Computed values

* Hf5Mg in P4/mmm: HISS calculated band gap 0.00 eV
* Hf4InB2P in P-6m2, on the lattice of Nb4InB2P: BEEF-vdW density of states within about 0.2 eV of the Fermi level 0.465 states/eV per atom
* CaPtSiGe2 in I4mm: DFT-PBEsol (remark: without LO-TO splitting) top optical phonon 380 cm-1
* ordered Cd0.25Zn0.75O in P-4m2: PET-OMat-S+D3(BJ) (machine-learned potential) (remark: without LO-TO splitting) top optical phonon 516 cm-1
* SrSnS3 in Pnma: DFT-HSE06 calculated band gap 1.51 eV
* Hf2N2S in I4/mmm: DFT-HSE06 bulk modulus 137 GPa
* MgO2 in Immm: optB88-vdW volume 9.9 Å³/atom
* ScInS2 in P6_3/mmc: DFT-PBEsol (remark: doubtful) mean electronic relative permittivity 11.69, long-wavelength refractive index (mean over directions) 3.419